monoclinic HfO$_2$ (P2$_1$/c, #14), tantalum-zirconium pair (Ta$_\text{Hf}$–Zr$_\text{Hf}$), charge -1, spin 1, about C1 symmetry, nucleus: O with 2 Hf at 2.00 to 2.08 Å and 1 Ta at 2.12 Å, 2.12 Å from the atom with the most spin by PBEsol on HSE06 geometries => isotropic ¹⁷O hyperfine coupling a 3.31 MHz, axial ¹⁷O hyperfine coupling b (A∥ = a + 2b) -1.47 MHz, quadrupole coupling eQVzz/h of ¹⁷O -1.63 MHz, net spin on the atom (in its Voronoi cell) 0.077 electrons